Simulation summary

compound & case & theory & remark & lower end of the estimated range of log10 of the TiN(100) versus Si$_3$N$_4$ uptake-rate ratio at 150 °C & lower end of the estimated range of log10 of the TiN(100) versus Si$_3$N$_4$ uptake-rate ratio at 250 °C & lower end of the estimated range of log10 of the TiN(100) versus Si$_3$N$_4$ uptake-rate ratio at 350 °C & upper limit of log10 of the uptake rate on TiN(100) over that on Si$_3$N$_4$ at 150 °C & upper limit of log10 of the uptake rate on TiN(100) over that on Si$_3$N$_4$ at 250 °C & upper limit of log10 of the uptake rate on TiN(100) over that on Si$_3$N$_4$ at 350 °C \\
\hline
bare TiN(100) substrate compared with an amorphous Si$_3$N$_4$ substrate exposing 4.3 NH$_2$ and 4.3 NH sites per nm² & initial uptake of bis(cyclopentadienyl)ruthenium after the inhibitor butanal (100 Pa; a full layer wherever it stays), precursor at 10 Pa & transition-state theory on rev-vdW-DF2//r2SCAN+rVV10 (no better than guessing on published processes) & this method missed its lab check on sticking probabilities; first steps on ideal surfaces, not a film's selectivity; one patch of a glass that a learned potential made; the limits are for a further step that takes 1 s or no time; the slab has a lower form; this approach missed its lab check on selectivity; uptake on TiN(100) is rough & -27.6 & -24.6 & -22.5 & -15.4 & -12.3 & -10.1 \\